Computed values

Compound & Case & Method & Remark & Slab valence band maximum (VBM) including surface states, relative to vacuum, before reaction [eV] & E_LUMO − E_vac of the slab before reaction [eV] & Outward dipole moment of the cell at the TS relative to the unreacted surface [e Å] \\
\hline
a-SiO₂ slab with a trimethylsilyloxy surface density of 2.1/nm² and a surface OH density of 2.1/nm² & etch step (*O)3Si(OSi(CH3)3) + H2O(g) → (*O)3Si(OH) + Si(CH3)3(OH)(g) (H2O replacing OSi(CH3)3), reacting Si initially has O nearest neighbors at 1.59, 1.61, 1.65 and 1.65 Å and loses its bond to the one at 1.59 Å, 1.45 nm² cell & r2SCAN+rVV10 & one patch of a glass that a learned potential made; one site of one small amorphous model & -7.00 & -1.40 & 0.12 \\